Calculated properties

Formula & Space group & Case & Method & Result \\
\hline
Hf1 O5 Sn1 Zr1 & P2₁/c & - & r2SCAN+rVV10 & formation enthalpy -3.22 eV/atom \\
Cu1 K1 Te1 & P6₃/mmc & temperature: 300 & Boltzmann equation in r2SCAN+rVV10 & mean κ_lat at T = 300 K obtained by solving the phonon Boltzmann equation with r2SCAN force constants 3.07 W m⁻¹ K⁻¹; 300 K lattice thermal conductivity (LTC) in the lowest-κ direction from r2SCAN Boltzmann transport calculations 1.27 W m⁻¹ K⁻¹; ratio of largest to smallest principal lattice thermal conductivity at 300 K from the phonon Boltzmann equation at the r²SCAN level 3.12; mean relative spectral width of the phonon modes at 300 K from Boltzmann transport theory at the r²SCAN level 2.10 %; off-diagonal fraction κ_OD/κ_L at 300 K (BTE, r2SCAN) 2.00 % \\